When a Zn atom (neighbours O at 1.95, 1.95 and 2.01 Å; H at 1.60 Å; nearest metal Zn at 2.67 Å; 1.6 Å from the defect) at an O vacancy holding one H (charge -1; as H on metal; the missing O was bonded to 4 Zn; nearest metals Zn at 1.7 Å, Zn at 1.7 Å, Zn at 1.9 Å, Zn at 2.3 Å and Zn at 3.2 Å) in non-crystalline In-Zn oxide of metal composition In:Zn = 1:2 is calculated with LAK on r2SCAN geometries (remark: such values missed their lab check; a learned potential made the glass; it may ionize in a larger cell; metals trap two of the electrons, and in HSE06 such forms are almost never as stable as charge +1; the sign means little, as η is near 1), the ⁶⁷Zn quadrupolar coupling constant C_Q is 18.6 MHz and the η (EFG) is 0.89.